With r2SCAN+U, we obtain for CoCe2K2O6 [C2/m] an effective electron mass in the b direction of 16 m₀ and an effective electron mass in the a direction of 19 m₀.
Calculations on MnVS4 [P2/m] with r2SCAN+rVV10 yield an imaginary dielectric function ε2 (interband only) at 0.5 eV of 35, an imaginary dielectric function ε2 (interband only) at 0.75 eV of 16, an imaginary dielectric function ε2 (interband only) at 1 eV of 9.8, an imaginary dielectric function ε2 (interband only) at 1.25 eV of 9.9, an imaginary dielectric function ε2 (interband only) at 1.5 eV of 10 and an imaginary dielectric function ε2 (interband only) at 2 eV of 10.